Simulation summary

[PBEsol] CaSrS2O8 (space group R-3, No. 148): lowest zone-center optical phonon frequency (negative if imaginary) = 58.21 1/cm
[PET-OMat-S (machine-learned potential)] Li2NbVTe4 (space group P-6m2): lowest zone-center optical phonon frequency (negative if imaginary) = 42.15 1/cm
[MACE-MPA-0 (machine-learned potential)] Cd7Gd3 (space group Cmmm, No. 65): lowest zone-center optical phonon frequency (negative if imaginary) = 47.86 1/cm
[PBEsol] Ta2Nb3Pd (space group Cmmm): lowest zone-center optical phonon frequency (negative if imaginary) = 105.0 1/cm
[HSE06] InPd5Zr (space group P4/mmm, No. 123): lowest zone-center optical phonon frequency (negative if imaginary) = 102.1 1/cm
[MACE-MPA-0 (machine-learned potential)] SnGa4Sb2Se (space group I-42m, No. 121): lowest zone-center optical phonon frequency (negative if imaginary) = 55.55 1/cm
[HSE06] WV2Ti (space group Immm, No. 71): lowest zone-center optical phonon frequency (negative if imaginary) = 150.6 1/cm
[MACE-MPA-0 (machine-learned potential)] In2Pd2Cu (space group P-3m1, No. 164): lowest zone-center optical phonon frequency (negative if imaginary) = 74.63 1/cm
[SevenNet-0 (machine-learned potential)] Al4Cu2Co (space group R-3m, No. 166): lowest zone-center optical phonon frequency (negative if imaginary) = 63.82 1/cm
[PBEsol] NiCs2BrCl5 (space group I4mm, No. 107): lowest zone-center optical phonon frequency (negative if imaginary) = 49.45 1/cm
[PET-OMat-S (machine-learned potential)] PbFe2Ba3O9 (space group P-3m1, No. 164): lowest zone-center optical phonon frequency (negative if imaginary) = 94.39 1/cm
[MACE-MPA-0 (machine-learned potential)] In3Se2S2 (space group C2/m): lowest zone-center optical phonon frequency (negative if imaginary) = 36.69 1/cm
[HSE06] AlCoRuMo (space group Pmmm, No. 47): lowest zone-center optical phonon frequency (negative if imaginary) = 127.8 1/cm
[PET-OMAD-S (machine-learned potential)] Ta3Mo5 (space group P4/mmm): lowest zone-center optical phonon frequency (negative if imaginary) = 60.53 1/cm
[r2SCAN] NiCo5Fe2 (space group I4/mmm, No. 139): lowest zone-center optical phonon frequency (negative if imaginary) = 132.2 1/cm
[PET-OMat-S (machine-learned potential)] Fe2Pt6CuAg (space group Cm): lowest zone-center optical phonon frequency (negative if imaginary) = 53.04 1/cm
[PET-OMAD-S (machine-learned potential)] Al7AsSb6 (space group I-4m2): lowest zone-center optical phonon frequency (negative if imaginary) = 42.29 1/cm
[PET-OMat-S (machine-learned potential)] NiMn4Nb5 (space group P4/mmm, No. 123): lowest zone-center optical phonon frequency (negative if imaginary) = 50.98 1/cm
[PET-OMat-S (machine-learned potential)] PbInTlCaCl6 (space group R3, No. 146): lowest zone-center optical phonon frequency (negative if imaginary) = 34.91 1/cm
[MACE-MPA-0 (machine-learned potential)] TaBa5Sb3O15 (space group P3m1, No. 156): lowest zone-center optical phonon frequency (negative if imaginary) = 51.62 1/cm
[PET-OMat-S (machine-learned potential)] Ni2PtGe4 (space group R-3m, No. 166): lowest zone-center optical phonon frequency (negative if imaginary) = 73.38 1/cm
[PBEsol] Ba3MgTa2S9 (space group P-3m1): lowest zone-center optical phonon frequency (negative if imaginary) = -83.11 1/cm
[PBEsol] PbMo3Nb3Ge (space group R3, No. 146): lowest zone-center optical phonon frequency (negative if imaginary) = 104.8 1/cm
[MACE-MPA-0 (machine-learned potential)] TiZr2Hf2S10 (space group R3m, No. 160): lowest zone-center optical phonon frequency (negative if imaginary) = 32.86 1/cm
[MACE-MPA-0 (machine-learned potential)] NbGaSr2O6 (space group I4/m, No. 87): lowest zone-center optical phonon frequency (negative if imaginary) = -34.84 1/cm
[PBEsol] RhMgSi2 (space group P2_1/m, No. 11): lowest zone-center optical phonon frequency (negative if imaginary) = 101.9 1/cm
[MACE-MPA-0 (machine-learned potential)] Ni3Pt2Fe2 (space group Cmmm, No. 65): lowest zone-center optical phonon frequency (negative if imaginary) = -64.96 1/cm
[r2SCAN] PtCoSi4 (space group P4/mmm, No. 123): lowest zone-center optical phonon frequency (negative if imaginary) = 136.0 1/cm
[PET-OMat-S (machine-learned potential)] CoAl7MoNb2 (space group Cm, No. 8): lowest zone-center optical phonon frequency (negative if imaginary) = 104.8 1/cm
[PBEsol] FeIrSr (space group Imma, No. 74): lowest zone-center optical phonon frequency (negative if imaginary) = 65.68 1/cm
[LDA] ZnPb2S3 (space group Immm, No. 71): lowest zone-center optical phonon frequency (negative if imaginary) = -132.5 1/cm
[PBEsol] TlHF2 (space group P6_3/mmc, No. 194): lowest zone-center optical phonon frequency (negative if imaginary) = 12.91 1/cm, mean electronic dielectric constant ε_∞ = 2.470, orientationally averaged refractive index in the long-wavelength limit = 1.572, refractive index difference n_e − n_o = -0.025